Task: estimate the PET-OMat-S (machine-learned potential) result for AgTi4 [I4/mmm] ([100], [001] shear strain component = +4.5%).
Answer: elastic strain energy 6.887 meV per atom and shearing stress 2.865 GPa

Q: What does mBEEF give for wurtzite CdTe [P63mc] ([11-20], [1-100] shear strain component = +4.5%)?
A: The elastic strain energy is 3.129 meV per atom and the shearing stress is 0.624 GPa.

Task: estimate the DFT (r2SCAN) result for Be3ZnSeTe3 [Pm] (+1% biaxial strain parallel to (100)).
Answer: elastic strain energy 1.928 meV per atom and ⟨σ∥⟩ (tension positive) 1.334 GPa

Q: What does DFT (PBEsol) give for Mg2PN3 [Cmc21] (+1% uniaxial strain along [001], other dimensions held)?
A: The elastic strain energy is 0.662 meV per atom and the tension-positive uniaxial stress is 1.954 GPa.

Task: estimate the DFT (PBEsol) result for 8H-ZnS [P63mc] (-1.2% biaxial strain in the (10-10) plane).
Answer: elastic strain energy 2.413 meV per atom and ⟨σ∥⟩ (tension positive) -1.684 GPa

Task: estimate the DFT (PBEsol) result for K2ScSbTe3S [Pm] (under uniaxial strain of +1.2% in the [001] direction).
Answer: elastic strain energy 0.564 meV per atom and tension-positive uniaxial stress 0.486 GPa

Q: What does DFT (PBEsol) give for Li2Ga2Se3Te [C2] (-1% biaxial strain in the (010) plane)?
A: The elastic strain energy is 0.811 meV per atom and the ⟨σ∥⟩ (tension positive) is -0.537 GPa.

Q: What does WC give for In3Al2P3As2 [Imm2] (+2% biaxial strain in the (001) plane, other dimensions held)?
A: The elastic strain energy is 8.999 meV per atom and the ⟨σ∥⟩ (tension positive) is 2.789 GPa.

Task: estimate the SevenNet-l3i5 (machine-learned potential) result for ErFe2Si2 [I4/mmm] (ε_biax = +2% in the (001) plane, all other strains zero).
Answer: elastic strain energy 12.53 meV per atom and ⟨σ∥⟩ (tension positive) 6.594 GPa

Q: What does DFT (PBEsol) give for InAl2PAs2 [P3m1] (under uniaxial strain of -1% in the [0001] direction)?
A: The elastic strain energy is 0.891 meV per atom and the tension-positive uniaxial stress is -1.188 GPa.

Task: estimate the DFT (PBEsol) result for Sn4Se3Te [R-3m] (+1.5% biaxial strain parallel to (0001)).
Answer: elastic strain energy 2.861 meV per atom and ⟨σ∥⟩ (tension positive) 1.107 GPa

Task: estimate the rigid-ion Morse (force field) result for SrSnO3 [Imma] ([001], [100] shear strain component = +2.25%) (remark: doubtful).
Answer: elastic strain energy 0.888 meV per atom and shearing stress 1.285 GPa

Task: estimate the DFT (r2SCAN) result for MgHgO2 [R-3m] (+1% uniaxial strain along [1-100]).
Answer: elastic strain energy 0.450 meV per atom and tension-positive uniaxial stress 1.324 GPa

Q: What does PET-OMat-S+D3(BJ) (machine-learned potential) give for wolframite-type ScTaO4 (under uniaxial strain of +2% in the [100] direction)?
A: The elastic strain energy is 2.354 meV per atom and the tension-positive uniaxial stress is 3.294 GPa.

Task: estimate the DFT (PBEsol) result for BeCd2ZnS4 [R3m] (uniaxial strain ∥ [11-20]: +2.4%, transverse dimensions constant).
Answer: elastic strain energy 3.444 meV per atom and tension-positive uniaxial stress 2.198 GPa

Q: What does DFT (PBEsol) give for CsPdBr3 [C2/m] (+1.5% biaxial strain parallel to (100))?
A: The elastic strain energy is 0.582 meV per atom and the ⟨σ∥⟩ (tension positive) is 0.164 GPa.

Q: What does DFT (r2SCAN) give for Mg2ZnO3 [I4/mmm] (uniaxial strain ∥ [001]: +1.6%, transverse dimensions constant)?
A: The elastic strain energy is 2.005 meV per atom and the tension-positive uniaxial stress is 4.384 GPa.

Q: What does hybrid DFT (HSE06) give for Sn7Se5Te2 [R-3m] ([11-20], [0001] shear strain component = +6.75%)?
A: The elastic strain energy is 19.51 meV per atom and the shearing stress is 3.229 GPa.

Q: What does MACE-MPA-0 (machine-learned potential) give for HfTaNbC2 [Imm2] (-2% biaxial strain in the (001) plane)?
A: The elastic strain energy is 16.57 meV per atom and the ⟨σ∥⟩ (tension positive) is -10.07 GPa.

Q: What does OFR2 give for SnSiO4 [Cmmm] (ε_biax = +3% in the (010) plane, all other strains zero)?
A: The elastic strain energy is 37.78 meV per atom and the ⟨σ∥⟩ (tension positive) is 18.92 GPa.

Task: estimate the SevenNet-l3i5 (machine-learned potential) result for Cs2GeF2Cl4 [I4/mmm] (+2% biaxial strain in the (001) plane).
Answer: elastic strain energy 0.610 meV per atom and ⟨σ∥⟩ (tension positive) 0.155 GPa

Q: What does MACE-MPA-0 (machine-learned potential) give for KCd2InSe4 [I-42m] (+2% biaxial strain parallel to (001)) (remark: doubtful: it relaxed to a cell whose proportions differ from the given one's by over 8%)?
A: The elastic strain energy is 0.830 meV per atom and the ⟨σ∥⟩ (tension positive) is 0.198 GPa.

Task: estimate the SevenNet-l3i5 (machine-learned potential) result for Ta5V [Cmmm] (+2.25% biaxial strain parallel to (010)).
Answer: elastic strain energy 7.729 meV per atom and ⟨σ∥⟩ (tension positive) 3.256 GPa

Task: estimate the PET-MAD-S 1.6+D3(BJ) (machine-learned potential) result for In2Al2PAs3 [P-4m2] (+2% biaxial strain in the (110) plane, other dimensions held).
Answer: elastic strain energy 8.798 meV per atom and ⟨σ∥⟩ (tension positive) 2.748 GPa

Q: What does rev-vdW-DF2 give for Ba4CaTe5 [I4/mmm] (+0.8% biaxial strain parallel to (110))?
A: The elastic strain energy is 1.444 meV per atom and the ⟨σ∥⟩ (tension positive) is 0.683 GPa.

Q: What does PET-MAD-S 1.6 (machine-learned potential) give for NaCl-type CdSe (+1% biaxial strain parallel to (001))?
A: The elastic strain energy is 1.641 meV per atom and the ⟨σ∥⟩ (tension positive) is 1.124 GPa.

Task: estimate the EAM (force field) result for TiNi2 [Fd-3m] (under uniaxial strain of -1.6% in the [001] direction).
Answer: elastic strain energy 1.576 meV per atom and tension-positive uniaxial stress -2.474 GPa

Q: What does SevenNet-0 (machine-learned potential) give for WFe3Si2 [P4/mmm] (under uniaxial strain of +0.75% in the [100] direction)?
A: The elastic strain energy is 0.205 meV per atom and the tension-positive uniaxial stress is 0.820 GPa.

Q: What does r2SCAN+rVV10 give for PbO [Pnma] (-1% biaxial strain parallel to (100))?
A: The elastic strain energy is 0.924 meV per atom and the ⟨σ∥⟩ (tension positive) is -0.799 GPa.

Q: What does DFT (PBEsol) give for Y6WO12 [R-3] (under uniaxial strain of -1.2% in the [0001] direction)?
A: The elastic strain energy is 1.339 meV per atom and the tension-positive uniaxial stress is -2.712 GPa.

Task: estimate the MACE-MPA-0 (machine-learned potential) result for MoNiAl2 [Fm-3m] (ε_biax = +3% in the (001) plane, all other strains zero).
Answer: elastic strain energy 23.62 meV per atom and ⟨σ∥⟩ (tension positive) 8.651 GPa

Q: What does DFT (r2SCAN) give for Ca2SSe [P4/mmm] (+1.5% biaxial strain in the (001) plane)?
A: The elastic strain energy is 4.353 meV per atom and the ⟨σ∥⟩ (tension positive) is 1.905 GPa.